Simulation summary

hexagonal germania by DFT-r2SCAN -> magnetic moment 0.00 μB per atom
La32AsN31 (Pm-3m) by DFT-r2SCAN -> magnetic moment 0.00 μB per atom
Sc8CN3 (R-3m) by DFT-r2SCAN -> magnetic moment 0.00 μB per atom
brookite titania (Pbca) by DFT-HSE06 -> magnetic moment 0.00 μB per atom
β-dimolybdenum nitride by DFT-PBEsol -> magnetic moment 0.00 μB per atom
InSc4S6 (Cmcm) by r2SCAN+rVV10 -> magnetic moment 0.00 μB per atom
Ag8Hg3Ge4OsTe8S8 (C2) by r2SCAN+rVV10 -> magnetic moment 0.00 μB per atom
Zr8SnSi7 (P-1) by DFT-r2SCAN -> magnetic moment 0.00 μB per atom
In15ScCa8O32 (R-3m) by r2SCANh -> magnetic moment 0.00 μB per atom
cubic quadruple perovskite Mn7SrO12 by DFT-r2SCAN -> magnetic moment 1.35 μB per atom
YPdPb (P-62m) by DFT-r2SCAN -> magnetic moment 0.00 μB per atom
DyTiSi (P4/nmm) by DFT-r2SCAN (remark: 4f moments left out) -> magnetic moment 0.15 μB per atom
InRu5Hf4 (P4/mmm) by DFT-r2SCAN -> magnetic moment 0.00 μB per atom
Al6TaHf (P4/mmm) by DFT-r2SCAN -> magnetic moment 0.00 μB per atom
Al8Mn4Th (I4/mmm) by DFT-r2SCAN -> magnetic moment 0.00 μB per atom
Hg19Cs5 (I4/m) by r2SCAN+rVV10 -> magnetic moment 0.00 μB per atom